DFT results

PET-MAD predicts that the (11-20) face of intermetallic TbMgPt in P-62m has a MLIP molecular adsorption energy of CH4 (MLIP-relaxed structures) of -0.23 eV and a MLIP energy of adjacent coadsorbed CH4 fragments (MLIP-relaxed structures) of -0.65 eV. PET-MAD predicts that the (11-20) face of intermetallic Cu2ZrSn in P63/mmc has a MLIP molecular adsorption energy of CH4 (MLIP-relaxed structures) of -0.37 eV and a MLIP energy of adjacent coadsorbed CH4 fragments (MLIP-relaxed structures) of -0.49 eV. PET-MAD predicts that the (001) face of intermetallic ScZrNi2Sn2 in P-4m2 has a MLIP molecular adsorption energy of CH4 (MLIP-relaxed structures) of -0.46 eV. PET-MAD predicts that the (101) face of zirconium nickel tin antimonide Zr2Ni2SnSb in P-4m2 has a MLIP molecular adsorption energy of CH4 (MLIP-relaxed structures) of -0.59 eV and a MLIP energy of adjacent coadsorbed CH4 fragments (MLIP-relaxed structures) of -1.42 eV. PET-MAD gives the (11-21) face of intermetallic TbRhSn in P-62m a MLIP molecular adsorption energy of CH4 (MLIP-relaxed structures) of -0.40 eV and a MLIP energy of adjacent coadsorbed CH4 fragments (MLIP-relaxed structures) of -0.31 eV. PET-MAD predicts that the (100) face of RhGeP in P21/c has a MLIP molecular adsorption energy of CH4 (MLIP-relaxed structures) of -0.18 eV and a MLIP energy of adjacent coadsorbed CH4 fragments (MLIP-relaxed structures) of 0.94 eV. PET-MAD gives the (11-21) surface of Y3IrPt2Sn3 in P-62m a MLIP molecular adsorption energy of CH4 (MLIP-relaxed structures) of -0.32 eV and a MLIP energy of adjacent coadsorbed CH4 fragments (MLIP-relaxed structures) of -0.29 eV. PET-MAD gives the (11-21) face of intermetallic DyIrSn in P-62m a MLIP molecular adsorption energy of CH4 (MLIP-relaxed structures) of -0.36 eV and a MLIP energy of adjacent coadsorbed CH4 fragments (MLIP-relaxed structures) of -0.35 eV. PET-MAD gives the (210) face of intermetallic ThRuIn in Pnma a MLIP molecular adsorption energy of CH4 (MLIP-relaxed structures) of -0.27 eV. PET-MAD predicts that the (011) face of intermetallic Mg2Ir in Pnma has a MLIP molecular adsorption energy of CH4 (MLIP-relaxed structures) of -0.23 eV and a MLIP energy of adjacent coadsorbed CH4 fragments (MLIP-relaxed structures) of -0.25 eV.